{"formula": "transition state of the gas-phase reaction HfCpCl3 + cyclo[OSiH2OSiH2OSiH2OSiH2] → Hf(OSiH2OSiH2OSiH2OSiH2Cl)CpCl2", "case": "singlet path; second reactant: a molecular model of a siloxane ring of four Si; surface modeled: silica", "xc": "ωB97X-D3(BJ)", "breaking hafnium–chlorine bond distance [Å]": 2.59, "Hf-Cl Mayer bond order (breaking bond)": 0.48, "breaking silicon–oxygen bond distance [Å]": 1.94, "Si-O Mayer bond order (breaking bond)": 0.56, "bond-forming Hf···O distance [Å]": 2.12, "Mayer's bond order for the nascent hafnium-oxygen bond": 0.52}
{"formula": "gas-phase conversion of HfCl4 to Hf(SiHCl2)Cl3 via silylation by SiH2Cl2 with release of HCl", "xc": "ωB97X-D3(BJ)", "Hf–Cl interatomic distance for the bond that reacts in the first reactant [Å]": 2.31, "first-reactant Mayer bond order for the Hf–Cl bond that undergoes reaction": 1.17, "Hirshfeld charge q_Hf in reactant 1 [e]": 0.66, "reacting H-Si bond distance in reactant 2 [Å]": 1.47, "Mayer's bond order for the reacting hydrogen-silicon bond in the second-listed reactant": 0.94}
{"formula": "HfCl4 + Al(C2H5)3 → Hf(C2H5)Cl3 + Al(C2H5)2Cl TS (ligand exchange, gas phase)", "case": "spin multiplicity 1, reaction step 2/2", "xc": "ωB97X-D3(BJ)", "d(Hf–Cl) for the bond broken by the reaction [Å]": 2.76, "Mayer bond order of the reaction's scissile Hf–Cl bond": 0.35, "d(Al–C) for the bond broken by the reaction [Å]": 3.35, "Mayer bond order of the reaction's scissile Al–C bond": 0.04, "Hf–C distance (bond formed in the reaction) [Å]": 2.20, "Hf-C Mayer bond order (bond formed by the reaction)": 1.02}
{"formula": "transition state of the gas-phase reaction HfCpCl3 + SiH3OH → Hf(OSiH3)CpCl2 + HCl", "case": "singlet path; second reactant: a molecular model of a lone silanol, in its smallest model; surface modeled: silica", "xc": "ωB97X-D3(BJ)", "breaking hafnium–chlorine bond distance [Å]": 2.87, "Hf-Cl Mayer bond order (breaking bond)": 0.39, "breaking hydrogen–oxygen bond distance [Å]": 1.44, "H-O Mayer bond order (breaking bond)": 0.18, "bond-forming Hf···O distance [Å]": 2.04, "Mayer's bond order for the nascent hafnium-oxygen bond": 0.73}
{"formula": "gas-phase transition state [HfCl4···B(OH)(OSiH3)2]‡ leading to Hf(OB(OSiH3)2)Cl3 + HCl", "case": "singlet path; second reactant: a molecular model of boron's hydroxyl; surface modeled: silica", "xc": "ωB97X-D3(BJ)", "remark": "another of the model's groups binds in the highest saddle, which may lie too low", "breaking hafnium–chlorine bond distance [Å]": 2.71, "Hf-Cl Mayer bond order (breaking bond)": 0.46, "breaking hydrogen–oxygen bond distance [Å]": 1.39, "H-O Mayer bond order (breaking bond)": 0.22, "bond-forming Hf···O distance [Å]": 2.17, "Mayer's bond order for the nascent hafnium-oxygen bond": 0.59}
{"formula": "gaseous HfCl2(OiPr)⁻", "case": "singlet, anion of: dichloro(isopropoxo)hafnium", "xc": "ωB97X-D3(BJ)", "Hf(center)–Cl(ligand) distance [Å]": 2.407, "R_Hf–O [Å]": 1.921, "bond angle ∠(Cl–Hf–Cl) [°]": 129, "smallest chlorine–hafnium–oxygen angle [°]": 115, "widest Cl–Hf–O angle [°]": 116}
{"formula": "gaseous HfCl", "xc": "PBE0-D3(BJ)", "remark": "spin-orbit coupling is treated only roughly", "Hf-Cl bond distance, center to ligand [Å]": 2.286, "q_IAO of the central Hf [e]": 0.31, "Bader partial charge on the Hf centre [e]": 0.64}
{"formula": "reactant complex of the gas-phase reaction HfCpCl3 + SiH3NHSiH3 → Hf(N(SiH3)2)CpCl2 + HCl", "case": "singlet; second reactant: a molecular model of an imide bridge; surface modeled: silicon nitride", "xc": "ωB97X-D3(BJ)", "d(Hf–Cl) for the bond broken by the reaction [Å]": 2.44, "Mayer bond order of the reaction's scissile Hf–Cl bond": 0.93, "d(H–N) for the bond broken by the reaction [Å]": 1.02, "Mayer bond order of the reaction's scissile H–N bond": 0.88, "Hf–N distance (bond formed in the reaction) [Å]": 2.38, "Hf-N Mayer bond order (bond formed by the reaction)": 0.39}